Calculated properties

| formula | symmetry | case | method | remark | result |
|---|---|---|---|---|---|
| Cu2FeAlO4 | P-3m1, No. 164 | - | DFT (PBEsol) | - | magnetization M 0.1 μ_B/atom |
| BaCu4Se3 | Cmcm, No. 63 | biaxially strained by +3% in the (100) plane, cell otherwise fixed | BEEF-vdW | doubtful: the gap is so narrow that the bands may be crossed or inverted | computed band gap 0.1 eV |
| PbMgSe2 | Amm2, No. 38 | - | GW (G0W0 from r2SCAN) | - | computed Eg (direct) 1.708 eV |
| HfZrSi2O8 | Cm, No. 8 | at the lattice parameters of HfZrTi2O8 | DFT (PBEsol) | - | direction-averaged hole mass mh (harmonic mean) 2.947 m₀ |
| AlAu3O6 | C2/m | -1% uniaxial strain along [010] | HSE06 hybrid DFT | - | computed band gap 2.4 eV |
| Cd2Pb3O8 | C2/m | - | r2SCAN meta-GGA | - | average volume per atom 15 Å3/atom |
| KSnTa2O6 | Fm-3m | - | MS2 | - | computed band gap 0.0 eV |
| Nb3TeI7 | P3m1, No. 156 | - | rev-vdW-DF2 | doubtful | direction-averaged hole mass mh (harmonic mean) 2.455 m₀ |